Simulation summary

* Ra2YPaO6 (radium yttrium protactinium oxide) (C2/m, monoclinic): r2SCAN meta-GGA total magnetic moment per atom 0.00 μ_B/atom
* InAl2P3 (indium aluminum phosphide) (Cmc2_1, orthorhombic): r2SCANh total magnetic moment per atom 0.00 μ_B/atom
* NaVF3 (sodium vanadium fluoride) (R-3c, rhombohedral): r2SCAN+U+rVV10 fit to orders, Monte Carlo Néel point from a spin-model fit to magnetic orders 26 K
* SrCaPb intermetallic (Pnma, orthorhombic): r2SCAN meta-GGA D_calc 5.19 g/cm³, energy relative to competing phases -45 meV atom⁻¹, atomisation energy per atom 2.99 eV/atom